{"compound": "tetragonal Rb₆Mg₇Pb₅", "space_group": "I4mm", "method": "DFT-r2SCAN", "total magnetic moment per atom [μ_B/atom]": 0.00}
{"compound": "KLiLu2O4", "space_group": "Amm2", "method": "r2SCANh", "total magnetic moment per atom [μ_B/atom]": 0.00}
{"compound": "monoclinic NaMn₃O₆", "space_group": "P2₁/m", "method": "r2SCAN+U", "remark": "the magnetic order is undecided", "total magnetic moment per atom [μ_B/atom]": 1.00}
{"compound": "orthorhombic Na₂BeF₄", "space_group": "Fddd", "method": "DFT-PBE", "total magnetic moment per atom [μ_B/atom]": 0.00}